Relaxed structures from a DFT study of interstitial H in amorphous Ga-Sn oxide (Ga:Sn = 1:1)

They can include metastable forms and reference structures, such as a clean host or a free molecule. Learned potentials proposed many of the starting structures, and made any amorphous part.

A periodic cell (Ga28HO98Sn28, charge +1), relaxed in r2SCAN:
155
Lattice="12.3987 0 0 0 12.3987 0 0 0 12.3987" pbc="T T T"
Sn 8.505 8.707 0.039
O 0.634 10.831 0.051
O 12.171 5.93 0.219
Ga 11.334 10.073 0.348
O 9.377 4.861 0.421
Sn 3.727 10.007 0.442
Ga 3.024 4.497 0.56
Sn 6.192 0.712 0.683
Sn 1.211 7.4 0.671
O 1.376 3.677 0.783
Sn 9.343 2.703 0.902
O 11.3 3.127 0.869
Ga 1.387 12.25 0.886
O 9.595 0.665 0.982
O 7.358 2.437 1.027
Ga 5.901 7.995 1.322
O 12.018 8.561 1.313
O 7.124 5.119 1.433
O 2.386 8.83 1.429
O 7.146 9.403 1.455
O 2.905 11.485 1.613
O 4.986 1.977 1.722
O 4.457 4.595 1.703
Ga 6.108 3.564 1.84
O 0.411 0.952 1.92
Sn 12.36 4.704 1.855
O 8.985 7.647 1.941
O 10.829 10.7 2.13
O 7.152 12.247 2.193
O 1.489 6.066 2.296
O 4.734 9.679 2.268
Sn 8.918 5.64 2.391
Ga 9.365 11.896 2.445
O 9.25 3.644 2.873
O 10.964 5.824 2.885
O 5.59 7.073 2.879
Sn 6.424 10.619 3.046
Sn 11.899 9.355 3.144
Ga 3.968 2.017 3.204
O 2.611 3.22 3.338
Ga 4.809 5.422 3.286
Sn 3.062 10.52 3.395
Sn 1.139 1.903 3.451
O 12.192 3.441 3.486
O 9.935 0.793 3.584
O 8.502 10.597 3.582
O 0.897 10.742 3.635
O 6.069 4.068 3.716
Sn 8.563 8.553 3.683
O 2.834 0.612 3.794
Ga 2.059 6.841 3.947
O 0.455 7.847 3.999
O 4.878 11.36 4.123
Ga 10.509 3.518 4.282
O 8.334 6.567 4.252
O 2.983 8.665 4.342
O 6.69 8.987 4.317
O 10.456 8.477 4.353
O 3.742 6.269 4.466
O 5.138 1.755 4.589
Ga 5.176 7.826 4.663
Sn 11.504 6.574 4.825
Ga 6.582 2.954 5.146
O 0.481 1.153 5.192
O 1.031 5.794 5.223
O 7.729 1.453 5.428
O 10.422 5.02 5.394
Sn 4.139 0.277 5.525
Sn 9.671 0.53 5.466
O 2.73 11.098 5.468
Sn 0.581 11.518 5.521
O 10.305 2.43 5.799
Ga 7.675 6.016 5.935
O 11.026 11.48 5.873
O 7.903 4.209 5.961
O 5.907 6.562 5.956
O 4.756 9.041 6.133
O 0.706 9.578 6.201
Sn 2.727 9.162 6.371
O 3.1 1.679 6.668
Ga 1.762 5.16 6.759
O 11.413 7.228 6.781
Ga 1.125 1.669 6.912
O 5.849 2.632 6.878
O 5.545 12 6.922
Ga 9.348 3.536 6.969
O 3.544 4.767 6.95
O 0.946 3.48 7.089
O 8.693 12.177 7.068
O 2.746 7.294 7.221
Sn 7.069 1.048 7.309
O 1.282 12.251 7.294
Ga 4.155 3.072 7.391
Ga 11.925 8.899 7.423
O 8.552 6.809 7.479
Sn 4.674 6.442 7.703
O 7.65 9.789 7.723
Sn 5.556 10.011 7.718
Ga 10.306 6.279 7.963
O 3.355 10.189 8.025
O 10.558 4.457 8.054
O 8.454 2.453 8.168
Ga 9.178 10.803 8.183
O 11.979 1.664 8.309
O 10.396 9.417 8.263
O 5.834 8.003 8.407
O 0.982 5.51 8.516
O 5.686 5.076 8.616
Ga 7.67 8.096 8.612
O 0.837 8.894 8.744
Ga 2.37 11.626 8.668
Sn 12.328 3.649 8.863
O 4.175 2.871 9.185
O 6.784 0.929 9.268
Sn 1.625 7.196 9.315
Ga 11.773 0.266 9.517
O 11.085 6.898 9.542
O 9.945 11.932 9.548
O 3.587 0.22 9.612
O 3.552 6.895 9.627
O 5.611 10.401 9.636
O 0.826 11.517 9.678
Ga 7.856 2.428 9.922
O 1.32 2.711 10.12
Ga 10.366 8.564 10.103
O 8.485 8.761 10.145
Ga 5.118 4.198 10.153
H 3.535 9.873 10.274
O 8.802 5.641 10.363
Sn 5.559 12.146 10.423
Sn 3.201 1.925 10.695
O 11.572 4.031 10.686
Ga 0.886 9.937 10.703
O 6.815 3.63 10.796
O 11.441 9.803 10.862
O 2.867 10.109 10.945
O 1.157 8.013 11.116
O 9.124 2.107 11.221
O 11.5 0.844 11.263
O 5.456 5.652 11.339
Sn 10.588 5.751 11.312
Ga 4.164 6.899 11.36
Sn 9.402 0.054 11.467
O 5.092 1.405 11.454
O 3.709 3.698 11.479
O 7.381 12.315 11.58
Sn 7.416 5.381 11.757
Sn 0.241 2.459 11.886
O 10.139 7.702 11.864
O 1.903 1.174 12.074
O 2.744 6.218 12.325
O 4.748 8.351 12.286
O 5.107 11.39 12.343
O 7.131 7.307 12.363
O 9.457 10.512 12.358

A periodic cell (Ga28HO98Sn28, charge +1), relaxed in HSE06:
155
Lattice="12.3987 0 0 0 12.3987 0 0 0 12.3987" pbc="T T T"
Sn 8.498 8.698 0.023
O 0.612 10.842 0.033
O 12.156 5.926 0.218
Ga 11.332 10.056 0.341
O 9.383 4.847 0.431
Sn 3.725 9.99 0.457
Ga 3.027 4.485 0.565
Sn 6.19 0.707 0.682
Sn 1.208 7.384 0.655
O 1.365 3.686 0.776
Sn 9.346 2.695 0.906
O 11.3 3.12 0.861
Ga 1.378 12.25 0.871
O 9.586 0.655 0.986
O 7.367 2.426 1.037
Ga 5.919 7.971 1.303
O 12.032 8.559 1.312
O 7.135 5.103 1.429
O 2.382 8.8 1.388
O 7.129 9.395 1.42
O 2.871 11.453 1.612
O 5.005 1.968 1.733
O 4.458 4.579 1.713
Sn 12.354 4.703 1.849
O 0.423 0.931 1.942
Ga 6.117 3.553 1.852
O 8.957 7.629 1.933
O 10.84 10.687 2.121
O 7.124 12.227 2.182
O 1.465 6.073 2.296
O 4.716 9.699 2.28
Sn 8.927 5.632 2.382
Ga 9.38 11.876 2.447
O 9.266 3.647 2.869
O 10.965 5.816 2.882
O 5.601 7.074 2.866
Sn 6.418 10.601 3.027
Sn 11.919 9.359 3.131
Ga 3.978 2.001 3.206
O 2.613 3.188 3.33
Ga 4.823 5.43 3.277
Sn 1.144 1.894 3.448
Sn 3.077 10.573 3.421
O 12.198 3.434 3.471
O 8.493 10.563 3.532
O 9.908 0.761 3.604
O 6.068 4.066 3.722
Sn 8.567 8.538 3.666
O 0.892 10.739 3.669
O 2.854 0.593 3.789
Ga 2.057 6.857 3.937
O 0.456 7.859 4.005
O 4.9 11.364 4.136
O 8.339 6.564 4.245
Ga 10.525 3.544 4.282
O 10.461 8.475 4.313
O 2.975 8.706 4.344
O 6.699 8.977 4.29
O 3.75 6.306 4.433
O 5.139 1.76 4.599
Ga 5.181 7.833 4.656
Sn 11.511 6.59 4.815
O 0.516 1.156 5.192
Ga 6.585 2.958 5.159
O 1.037 5.82 5.23
O 10.443 5.042 5.383
Sn 4.155 0.284 5.532
Sn 9.672 0.548 5.484
O 7.733 1.466 5.456
O 2.741 11.122 5.48
Sn 0.585 11.526 5.539
O 10.295 2.445 5.79
Ga 7.674 6.025 5.929
O 11.039 11.524 5.895
O 7.906 4.22 5.974
O 5.904 6.571 5.955
O 4.769 9.064 6.124
O 0.725 9.601 6.232
Sn 2.744 9.181 6.364
O 3.118 1.686 6.665
Ga 1.759 5.156 6.756
O 11.398 7.247 6.765
Ga 1.149 1.677 6.911
O 5.849 2.63 6.885
O 3.541 4.778 6.943
O 5.552 12.008 6.923
Ga 9.336 3.527 6.981
O 0.953 3.482 7.105
O 8.697 12.191 7.079
O 2.782 7.325 7.227
Sn 7.066 1.052 7.321
O 1.294 12.268 7.299
Ga 4.161 3.088 7.398
Ga 11.932 8.899 7.431
O 8.549 6.815 7.474
Sn 4.674 6.455 7.697
O 7.647 9.807 7.736
Sn 5.558 10.021 7.714
Ga 10.307 6.278 7.943
O 10.564 4.457 8.037
O 3.359 10.205 8.014
O 8.444 2.45 8.181
Ga 9.185 10.813 8.187
O 11.997 1.673 8.328
O 10.401 9.428 8.263
O 5.836 8.014 8.387
O 0.983 5.525 8.508
O 5.652 5.079 8.613
Ga 7.669 8.108 8.599
O 0.835 8.87 8.75
Ga 2.366 11.627 8.673
Sn 12.329 3.653 8.864
O 4.157 2.877 9.191
O 6.768 0.93 9.272
Sn 1.646 7.194 9.309
Ga 11.775 0.274 9.532
O 11.048 6.884 9.538
O 3.569 0.224 9.633
O 3.557 6.893 9.634
O 5.606 10.425 9.619
O 9.947 11.93 9.571
O 0.812 11.498 9.665
Ga 7.844 2.417 9.934
O 1.321 2.737 10.131
Ga 10.358 8.551 10.099
O 8.482 8.741 10.143
Ga 5.112 4.197 10.155
H 3.527 9.877 10.292
O 8.795 5.611 10.39
Sn 5.545 12.147 10.433
Sn 3.195 1.929 10.701
O 11.569 4.042 10.675
Ga 0.883 9.925 10.705
O 6.808 3.63 10.793
O 11.446 9.765 10.867
O 2.862 10.098 10.962
O 1.166 7.99 11.105
O 9.107 2.09 11.234
O 11.498 0.869 11.264
O 5.456 5.645 11.342
Sn 10.575 5.745 11.313
Ga 4.159 6.889 11.369
Sn 9.389 0.048 11.477
O 5.08 1.394 11.463
O 3.712 3.686 11.487
O 7.37 12.317 11.581
Sn 7.408 5.366 11.764
Sn 0.237 2.478 11.873
O 10.123 7.69 11.864
O 1.887 1.189 12.071
O 2.745 6.201 12.332
O 4.746 8.338 12.296
O 9.456 10.496 12.343
O 5.085 11.392 12.343
O 7.138 7.292 12.351

A periodic cell (Ga28HO98Sn28, charge +1), relaxed in r2SCAN:
155
Lattice="12.3987 0 0 0 12.3987 0 0 0 12.3987" pbc="T T T"
O 2.78 6.273 0.003
Sn 8.468 8.705 0.001
O 12.178 5.939 0.227
Sn 3.7 10.02 0.218
O 0.521 10.879 0.174
O 9.376 4.864 0.42
Ga 11.262 10.033 0.39
Ga 3.022 4.513 0.538
Sn 6.213 0.742 0.664
Sn 1.215 7.425 0.713
O 1.38 3.698 0.792
Sn 9.355 2.702 0.898
O 11.307 3.143 0.867
Ga 1.206 12.353 0.882
O 9.599 0.661 0.984
O 7.364 2.442 1.028
Ga 5.845 8.01 1.295
O 7.124 5.119 1.437
O 12.018 8.546 1.352
O 7.111 9.405 1.401
O 2.357 8.998 1.457
O 2.855 11.595 1.598
O 4.964 1.949 1.739
O 4.457 4.558 1.676
Ga 6.11 3.563 1.818
H 3.439 12.337 1.83
Sn 12.355 4.715 1.863
O 8.953 7.65 1.935
O 0.394 1.014 2.051
O 4.7 9.678 2.116
O 10.745 10.641 2.168
O 7.157 12.229 2.161
O 1.488 6.085 2.315
Sn 8.916 5.643 2.387
Ga 9.307 11.891 2.452
O 5.491 7.065 2.837
O 9.258 3.638 2.862
O 10.955 5.83 2.888
Sn 6.393 10.595 2.986
Sn 11.862 9.337 3.187
Ga 4.044 2.179 3.296
Ga 4.769 5.392 3.262
Sn 3.01 10.242 3.278
O 2.657 3.349 3.441
Sn 1.21 1.98 3.529
O 12.214 3.475 3.508
O 9.904 0.78 3.582
O 8.444 10.582 3.59
O 0.92 10.687 3.591
O 2.888 0.733 3.746
O 6.01 4.012 3.705
Sn 8.54 8.544 3.684
Ga 2.046 6.758 4.008
O 0.441 7.819 4.021
O 4.786 11.304 3.972
O 8.309 6.555 4.244
O 6.638 8.948 4.24
Ga 10.513 3.501 4.271
O 2.995 8.53 4.358
O 10.424 8.452 4.378
O 3.74 6.175 4.503
O 5.23 1.68 4.589
Ga 5.166 7.77 4.67
Sn 11.489 6.556 4.847
Ga 6.618 2.932 5.149
O 0.546 1.139 5.229
O 1.012 5.755 5.265
Sn 4.141 0.206 5.441
O 7.781 1.447 5.441
O 10.403 5.001 5.389
O 2.738 11.035 5.367
Sn 9.711 0.508 5.472
Sn 0.649 11.501 5.519
O 10.345 2.413 5.79
O 11.079 11.451 5.808
O 7.922 4.191 5.934
Ga 7.687 5.997 5.94
O 5.922 6.545 5.965
O 4.773 9.031 6.099
O 0.731 9.548 6.177
Sn 2.75 9.143 6.391
O 3.149 1.642 6.611
Ga 1.796 5.135 6.787
O 11.396 7.222 6.79
O 5.582 11.968 6.831
O 5.888 2.638 6.881
Ga 9.369 3.52 6.948
Ga 1.198 1.6 6.967
O 3.576 4.736 6.972
O 1.015 3.432 7.108
O 8.729 12.156 7.079
O 2.782 7.267 7.2
Sn 7.083 1.024 7.296
O 1.382 12.175 7.322
Ga 4.176 3.02 7.368
Ga 11.949 8.889 7.417
O 8.555 6.774 7.489
O 7.691 9.717 7.634
Sn 4.682 6.421 7.709
Sn 5.579 10.003 7.698
O 10.575 4.448 8.041
Ga 10.31 6.27 7.987
O 3.431 10.189 7.989
O 8.492 2.44 8.157
Ga 9.163 10.763 8.194
O 11.998 1.642 8.299
O 10.438 9.427 8.282
O 5.822 8.004 8.421
O 0.974 5.509 8.512
O 5.743 5.103 8.639
Ga 7.667 8.076 8.598
O 0.87 8.873 8.713
Sn 12.338 3.641 8.83
Ga 2.398 11.483 8.818
O 4.182 2.87 9.171
O 6.763 0.985 9.252
Sn 1.606 7.195 9.351
Ga 11.756 0.267 9.521
O 3.599 0.239 9.603
O 3.517 6.778 9.618
O 11.102 6.897 9.559
O 5.879 10.502 9.559
O 9.934 11.916 9.565
O 0.774 11.512 9.698
Ga 7.87 2.445 9.9
O 1.327 2.72 10.097
Ga 5.126 4.194 10.135
Ga 10.394 8.577 10.104
O 8.503 8.759 10.121
O 8.812 5.646 10.365
Sn 5.542 12.181 10.396
Sn 3.193 1.935 10.684
O 11.587 4.05 10.667
O 6.824 3.63 10.795
Ga 0.915 10.001 10.836
O 11.471 9.778 10.916
O 2.759 10.231 10.904
O 9.126 2.118 11.221
O 1.166 8.011 11.162
O 11.505 0.881 11.266
Sn 10.592 5.766 11.323
Ga 4.162 6.882 11.322
O 3.669 3.725 11.441
O 5.443 5.624 11.36
Sn 9.393 0.061 11.466
O 5.085 1.44 11.455
O 7.373 12.347 11.567
Sn 0.229 2.532 11.842
Sn 7.413 5.38 11.75
O 10.128 7.715 11.876
O 1.874 1.218 12.098
O 4.731 8.348 12.217
O 7.101 7.302 12.343
O 9.423 10.51 12.347
O 5.074 11.444 12.331

A periodic cell (Ga28HO98Sn28, charge +1), relaxed in HSE06:
155
Lattice="12.3987 0 0 0 12.3987 0 0 0 12.3987" pbc="T T T"
O 2.785 6.267 0.018
O 12.168 5.943 0.231
Sn 3.707 10.01 0.231
O 0.5 10.9 0.163
O 9.387 4.851 0.43
Ga 11.26 10.025 0.384
Ga 3.027 4.506 0.539
Sn 6.213 0.737 0.662
Sn 1.22 7.421 0.712
O 1.372 3.714 0.781
Sn 9.362 2.693 0.898
O 11.311 3.137 0.86
Ga 1.21 12.36 0.871
O 9.592 0.65 0.982
O 7.377 2.429 1.034
Ga 5.856 7.991 1.284
O 12.035 8.55 1.349
O 7.139 5.101 1.431
O 7.104 9.391 1.381
O 2.356 8.995 1.455
O 2.843 11.586 1.611
O 4.989 1.944 1.748
O 4.464 4.545 1.678
Ga 6.123 3.551 1.824
Sn 12.352 4.718 1.855
O 8.934 7.627 1.929
H 3.414 12.325 1.866
O 0.419 1.006 2.063
O 4.69 9.68 2.119
O 7.136 12.202 2.146
O 10.743 10.623 2.16
O 1.467 6.097 2.317
Sn 8.928 5.632 2.379
Ga 9.303 11.869 2.45
O 5.502 7.06 2.828
O 9.276 3.639 2.857
O 10.957 5.819 2.888
Sn 6.383 10.576 2.971
Sn 11.866 9.333 3.174
Ga 4.058 2.174 3.295
Ga 4.781 5.393 3.251
Sn 3.008 10.243 3.283
O 2.665 3.333 3.43
Sn 1.223 1.979 3.524
O 12.224 3.473 3.493
O 9.869 0.746 3.595
O 8.429 10.548 3.551
O 0.914 10.669 3.614
O 2.905 0.735 3.74
O 6.008 4.004 3.707
Sn 8.536 8.526 3.663
Ga 2.042 6.765 4.009
O 0.434 7.826 4.027
O 4.787 11.289 3.973
O 8.312 6.548 4.237
O 6.641 8.934 4.219
Ga 10.531 3.527 4.271
O 10.421 8.448 4.343
O 2.984 8.546 4.366
O 3.746 6.197 4.473
O 5.234 1.677 4.595
Ga 5.172 7.767 4.669
Sn 11.491 6.57 4.842
O 0.575 1.141 5.221
Ga 6.619 2.933 5.159
O 1.015 5.779 5.279
Sn 4.146 0.205 5.43
O 10.42 5.02 5.381
O 2.738 11.048 5.361
Sn 9.712 0.522 5.483
O 7.785 1.459 5.465
Sn 0.654 11.506 5.525
O 10.336 2.425 5.778
O 11.094 11.492 5.822
O 7.925 4.199 5.945
Ga 7.688 6.003 5.937
O 5.921 6.55 5.966
O 4.779 9.05 6.091
O 0.748 9.568 6.208
Sn 2.762 9.156 6.387
O 3.161 1.643 6.605
Ga 1.795 5.137 6.793
O 11.379 7.237 6.778
O 5.583 11.973 6.822
O 5.886 2.635 6.884
Ga 1.211 1.612 6.957
Ga 9.36 3.508 6.957
O 3.573 4.744 6.971
O 1.02 3.439 7.125
O 8.734 12.171 7.084
O 2.815 7.29 7.2
Sn 7.076 1.025 7.301
O 1.385 12.193 7.317
Ga 4.176 3.028 7.37
Ga 11.956 8.885 7.427
O 8.552 6.781 7.487
Sn 4.681 6.434 7.704
O 7.687 9.744 7.656
Sn 5.575 10.014 7.692
O 10.579 4.446 8.028
Ga 10.308 6.269 7.974
O 3.428 10.208 7.975
O 8.479 2.437 8.166
Ga 9.176 10.777 8.193
O 12.015 1.653 8.316
O 10.444 9.438 8.286
O 5.825 8.016 8.396
O 0.978 5.521 8.516
O 5.716 5.114 8.638
Ga 7.665 8.092 8.588
O 0.867 8.843 8.72
Sn 12.339 3.646 8.835
Ga 2.392 11.5 8.805
O 4.172 2.874 9.173
O 6.75 0.979 9.25
Sn 1.617 7.19 9.365
Ga 11.763 0.278 9.535
O 5.846 10.521 9.545
O 3.583 0.244 9.622
O 3.518 6.789 9.625
O 11.07 6.887 9.558
O 9.941 11.917 9.584
O 0.767 11.498 9.683
Ga 7.858 2.432 9.908
O 1.33 2.744 10.108
Ga 5.124 4.195 10.133
Ga 10.389 8.57 10.103
O 8.5 8.738 10.123
O 8.809 5.625 10.395
Sn 5.526 12.183 10.402
Sn 3.189 1.943 10.687
O 11.588 4.063 10.661
O 6.821 3.632 10.789
Ga 0.919 10.004 10.846
O 11.484 9.745 10.923
O 2.754 10.231 10.938
O 9.112 2.102 11.229
O 1.182 7.996 11.166
O 11.508 0.907 11.265
Sn 10.583 5.763 11.33
Ga 4.16 6.874 11.33
O 3.672 3.721 11.442
O 5.445 5.621 11.359
Sn 9.38 0.056 11.472
O 5.074 1.429 11.463
O 7.364 12.352 11.564
Sn 0.228 2.548 11.834
Sn 7.407 5.369 11.757
O 10.116 7.707 11.878
O 1.866 1.234 12.092
O 4.724 8.336 12.23
O 7.104 7.289 12.337
O 9.421 10.494 12.326
O 5.067 11.442 12.331
Sn 8.463 8.694 12.386

A periodic cell (Ga28HO98Sn28, charge -1), relaxed in r2SCAN:
155
Lattice="12.3987 0 0 0 12.3987 0 0 0 12.3987" pbc="T T T"
O 7.081 7.234 0.039
O 0.464 10.879 0.138
O 12.12 5.9 0.289
Sn 3.591 10.034 0.276
Ga 11.203 10.052 0.346
O 9.358 4.995 0.49
Sn 6.182 0.693 0.619
Ga 2.968 4.474 0.57
Sn 1.163 7.367 0.674
O 9.648 0.494 0.795
O 1.298 3.662 0.757
O 11.193 3.096 0.939
Ga 1.283 12.273 0.927
O 7.436 2.362 1.103
Ga 5.798 8.034 1.287
O 11.964 8.554 1.311
O 2.321 8.835 1.39
O 7.096 9.389 1.406
Sn 9.408 2.363 1.51
O 7.067 5.054 1.454
O 2.818 11.47 1.591
O 4.391 4.466 1.739
O 5.018 1.914 1.757
Ga 6.123 3.494 1.874
Sn 12.344 4.661 1.907
O 0.308 0.908 2.041
O 9.008 7.699 1.954
O 7.155 12.155 2.075
O 4.671 9.68 2.174
O 10.732 10.68 2.152
Ga 9.191 11.787 2.248
Sn 8.886 5.697 2.346
O 1.492 6.016 2.305
O 5.515 7.059 2.823
O 9.175 3.762 3.043
O 10.958 5.732 3.028
Sn 6.359 10.572 2.976
Sn 11.906 9.392 3.116
O 9.488 1.057 3.155
Ga 3.892 2.006 3.175
Ga 4.785 5.399 3.241
O 2.489 3.151 3.327
Sn 3.041 10.497 3.353
Sn 1.063 1.797 3.591
O 12.149 3.393 3.554
O 8.438 10.62 3.576
O 6.058 4.084 3.721
Sn 8.571 8.58 3.687
O 2.792 0.584 3.802
O 0.818 10.765 3.763
Ga 2.071 6.83 3.937
O 0.47 7.848 3.904
O 4.865 11.401 4.026
O 8.327 6.599 4.239
O 6.666 8.95 4.232
O 3.054 8.62 4.286
Ga 10.532 3.828 4.358
O 10.472 8.547 4.378
O 3.732 6.205 4.461
O 5.046 1.809 4.588
Ga 5.169 7.781 4.624
Sn 11.548 6.706 4.902
H 10.604 11.888 4.887
Sn 9.479 0.734 5.152
Ga 6.502 3.011 5.17
O 1.038 5.83 5.248
O 0.423 0.974 5.338
O 7.608 1.477 5.321
O 2.788 11.047 5.439
Sn 4.126 0.263 5.511
O 10.416 5.213 5.559
O 10.225 2.529 5.687
Sn 0.628 11.352 5.778
Ga 7.703 6.04 5.933
O 5.915 6.532 5.931
O 7.892 4.229 5.954
O 4.848 9.037 6.062
O 0.887 9.365 6.165
Sn 2.854 9.12 6.361
O 3.112 1.691 6.635
Ga 1.792 5.135 6.76
O 11.49 7.327 6.832
O 11.314 10.847 6.842
O 5.585 11.984 6.83
O 5.848 2.607 6.889
O 3.575 4.747 6.934
O 8.756 12.244 6.897
Ga 1.194 1.574 7.02
Ga 9.322 3.56 6.989
O 0.988 3.438 7.079
O 2.832 7.266 7.21
Sn 7.087 1 7.271
Ga 4.158 3.056 7.408
Ga 11.884 9.096 7.449
O 1.514 12.158 7.411
O 8.595 6.784 7.462
O 7.765 9.791 7.543
Sn 4.716 6.431 7.719
Sn 5.658 9.995 7.667
Ga 10.378 6.3 7.935
Ga 9.477 10.805 7.851
O 3.505 10.127 8.003
O 8.412 2.441 8.098
O 10.575 4.44 8.062
O 12.03 1.641 8.265
O 5.919 7.995 8.355
O 10.219 9.137 8.35
O 0.991 5.517 8.492
Ga 7.781 8.174 8.534
O 5.675 5.028 8.631
Sn 12.348 3.645 8.846
O 0.825 8.953 8.765
Ga 2.457 11.339 8.952
O 6.696 0.972 9.209
O 4.105 2.873 9.202
Sn 1.606 7.241 9.288
O 10.013 11.871 9.409
Ga 11.787 0.234 9.453
O 5.902 10.464 9.535
O 3.61 0.208 9.627
O 3.521 6.825 9.62
O 11.078 6.81 9.594
O 0.785 11.497 9.726
Ga 7.797 2.435 9.867
O 1.304 2.693 10.115
Ga 10.329 8.496 10.135
Ga 5.074 4.178 10.181
O 8.407 8.652 10.206
O 8.772 5.524 10.381
Sn 5.534 12.132 10.38
Sn 3.155 1.892 10.718
O 11.585 4.016 10.694
O 6.752 3.583 10.825
Ga 0.849 9.946 10.818
O 11.404 9.75 10.886
O 2.714 10.186 10.871
O 9.11 2.027 11.001
O 1.105 7.947 11.125
O 11.493 0.861 11.183
Sn 9.354 0.074 11.266
Sn 10.54 5.708 11.349
Ga 4.133 6.885 11.344
O 5.074 1.409 11.446
O 5.424 5.628 11.356
O 3.66 3.665 11.503
O 7.339 12.287 11.524
Sn 7.404 5.309 11.796
Sn 0.138 2.47 11.855
O 10.095 7.667 11.884
O 1.829 1.19 12.12
O 4.689 8.371 12.223
O 9.357 10.475 12.337
O 5.05 11.388 12.296
O 2.744 6.207 12.369
Sn 8.418 8.668 12.361

A periodic cell (Ga28HO98Sn28, charge -1), relaxed in HSE06:
155
Lattice="12.3987 0 0 0 12.3987 0 0 0 12.3987" pbc="T T T"
O 7.088 7.228 0.029
O 0.448 10.892 0.127
O 12.112 5.902 0.288
Sn 3.591 10.021 0.285
Ga 11.206 10.039 0.345
O 9.363 5.017 0.491
Sn 6.187 0.685 0.619
Ga 2.97 4.464 0.573
Sn 1.165 7.357 0.665
O 9.639 0.481 0.796
O 1.285 3.674 0.753
O 11.185 3.089 0.94
Ga 1.281 12.275 0.918
O 7.454 2.347 1.115
Ga 5.81 8.023 1.274
O 11.983 8.557 1.317
O 7.082 5.038 1.449
O 2.326 8.811 1.359
O 7.093 9.382 1.386
Sn 9.417 2.338 1.533
O 2.793 11.44 1.597
O 4.393 4.45 1.744
O 5.044 1.902 1.769
Ga 6.137 3.484 1.881
Sn 12.334 4.665 1.9
O 8.986 7.681 1.95
O 0.324 0.894 2.057
O 10.728 10.66 2.149
O 7.149 12.13 2.062
O 4.667 9.692 2.176
Sn 8.897 5.689 2.34
O 1.466 6.024 2.307
Ga 9.193 11.771 2.252
O 5.519 7.059 2.811
O 9.197 3.76 3.034
O 10.96 5.728 3.025
Sn 6.359 10.557 2.964
Sn 11.911 9.389 3.114
O 9.475 1.039 3.162
Ga 3.903 1.996 3.174
Ga 4.795 5.403 3.228
O 2.493 3.126 3.318
Sn 3.062 10.524 3.369
O 12.158 3.389 3.542
Sn 1.071 1.79 3.589
O 8.431 10.592 3.553
O 6.054 4.079 3.722
Sn 8.571 8.565 3.671
O 2.807 0.576 3.798
O 0.81 10.751 3.787
Ga 2.065 6.835 3.934
O 0.47 7.856 3.923
O 4.883 11.403 4.027
O 8.329 6.594 4.234
O 6.67 8.938 4.207
O 10.47 8.531 4.344
O 3.062 8.647 4.287
Ga 10.549 3.833 4.354
O 3.735 6.226 4.43
O 5.046 1.808 4.593
Ga 5.165 7.787 4.616
Sn 11.551 6.711 4.899
H 10.566 11.893 4.916
Sn 9.463 0.749 5.165
Ga 6.499 3.016 5.178
O 0.444 0.971 5.332
O 7.604 1.483 5.338
O 1.04 5.844 5.26
O 2.801 11.062 5.439
Sn 4.135 0.268 5.51
O 10.434 5.219 5.546
O 10.21 2.537 5.68
Sn 0.641 11.348 5.783
Ga 7.697 6.049 5.928
O 5.908 6.543 5.932
O 7.888 4.239 5.962
O 4.863 9.061 6.057
O 0.92 9.379 6.19
Sn 2.876 9.132 6.358
O 3.118 1.687 6.636
Ga 1.788 5.13 6.764
O 11.467 7.342 6.817
O 11.321 10.837 6.807
O 5.586 11.993 6.825
O 5.838 2.606 6.888
O 3.568 4.751 6.935
O 8.748 12.261 6.917
Ga 1.197 1.575 7.018
Ga 9.312 3.559 6.993
O 0.993 3.439 7.101
O 2.87 7.29 7.212
Sn 7.076 1.006 7.279
Ga 4.152 3.062 7.414
Ga 11.89 9.098 7.446
O 1.512 12.164 7.409
O 8.59 6.793 7.457
O 7.759 9.806 7.557
Sn 4.717 6.443 7.716
Sn 5.66 10.006 7.665
Ga 10.373 6.303 7.926
Ga 9.479 10.819 7.858
O 10.581 4.441 8.047
O 3.509 10.148 7.993
O 8.39 2.449 8.098
O 12.05 1.648 8.286
O 5.917 8.006 8.34
O 10.228 9.161 8.352
O 0.992 5.532 8.491
Ga 7.776 8.184 8.529
O 5.65 5.039 8.631
O 0.819 8.928 8.767
Sn 12.349 3.65 8.853
Ga 2.455 11.349 8.947
O 6.675 0.974 9.209
O 4.098 2.877 9.209
Sn 1.619 7.241 9.291
O 10.026 11.87 9.43
Ga 11.795 0.245 9.478
O 5.886 10.49 9.522
O 3.52 6.83 9.627
O 11.046 6.807 9.591
O 3.594 0.213 9.652
O 0.78 11.483 9.713
Ga 7.782 2.424 9.868
O 1.305 2.719 10.13
Ga 10.327 8.497 10.129
Ga 5.076 4.179 10.183
O 8.408 8.641 10.202
O 8.768 5.515 10.401
Sn 5.519 12.137 10.391
Sn 3.151 1.9 10.725
O 11.582 4.03 10.689
O 6.755 3.589 10.821
Ga 0.854 9.944 10.824
O 11.418 9.722 10.895
O 2.71 10.187 10.892
O 9.1 1.995 10.979
O 1.116 7.928 11.119
O 11.498 0.887 11.193
Sn 9.341 0.063 11.272
O 5.428 5.625 11.358
Sn 10.531 5.716 11.35
Ga 4.131 6.876 11.351
O 5.067 1.402 11.459
O 3.663 3.659 11.507
O 7.33 12.287 11.522
Sn 7.404 5.306 11.801
Sn 0.135 2.489 11.851
O 10.088 7.67 11.882
O 1.822 1.206 12.122
O 4.687 8.362 12.23
Sn 8.416 8.662 12.349
O 9.361 10.462 12.317
O 5.037 11.392 12.298
O 2.747 6.194 12.378
